First-principles data

BaCaTi2O6 (No. 99), +2% biaxial strain in the (001) plane; DFT (PBE); unit cell dimension a 5.643 angstrom; c lattice constant 4.081 angstrom; theoretical density 4.717 g/cm^3; average nearest-neighbor distance ⟨d_NN⟩ 2.044 angstrom; shortest Ca–neighbor distance in the first coordination shell 2.417 angstrom; d_max from Ca to its first coordination shell 2.417 angstrom
beta-Si3N4, +0.75% biaxial strain in the (0001) plane; DFT (PBE); unit cell dimension a 7.718 angstrom; c lattice constant 2.917 angstrom; theoretical density 3.096 g/cm^3; average nearest-neighbor distance ⟨d_NN⟩ 1.752 angstrom; shortest N–neighbor distance in the first coordination shell 1.752 angstrom; d_max from N to its first coordination shell 1.757 angstrom; vs measured: unstrained Si3N4 (β, P63/m): a = 7.608, c = 2.91 Å, density = 3.2 g/cm³ (whisker)
GeO2 (Cc); DFT (PBE); unit cell dimension a 5.200 angstrom; unit-cell parameter b 9.040 angstrom; c lattice constant 8.648 angstrom; theoretical density 3.420 g/cm^3; average nearest-neighbor distance ⟨d_NN⟩ 1.775 angstrom; β (conventional cell) 91.31 °; vs measured: GeO2 (phase not stated): density = 4.28 g/cm³
Li4Mg2SiSn (No. 35), -1% uniaxial strain along [001]; DFT (PBEsol); unit cell dimension a 9.219 angstrom; unit-cell parameter b 9.224 angstrom; c lattice constant 6.490 angstrom; theoretical density 2.686 g/cm^3; average nearest-neighbor distance ⟨d_NN⟩ 2.708 angstrom; shortest Si–neighbor distance in the first coordination shell 2.756 angstrom